Crystal & Symmetry & System & Method & Surface energy γ [J m⁻²] \\
\hline
Pd4Pt4Bi & I4/mmm & (301) surface & r2SCAN+rVV10 & 1.70 \\
KLi9Ba17Sc9Si18 & Pmm2 & (001)-oriented surface & r2SCAN+rVV10 & 0.39 \\
L21 Au2CuAl & - & (111)-oriented surface & DFT (PBEsol) & 1.33 \\
MgCdZn3O5 & Pna21 & (130) surface & r2SCAN meta-GGA & 1.12 \\